Calculated properties

[r²SCAN+D3(BJ)] K4BrCl3 [Pm-3m] (remark: doubtful: it includes the strain energy of another functional's geometry): enthalpy of mixing ΔH_mix from the Fm3̄m end members KCl and KBr = 8.188 meV atom⁻¹